Calculated properties

rev-vdW-DF2 run on bilayer heterojunction with a WSe2 top layer and a polar CuBiP2Se6 bottom layer, 2×2 on 1×1 cells, the polar layer strained to fit, the polar layer's dipole away from WSe2, which lies on its side without the Cu (remark: not checked against measurements) finished: valence band offset (WSe2 VBM minus polar-layer VBM) = 0.666 eV, E_VBM(WSe2) − E_vac(below the polar layer) = -5.028 eV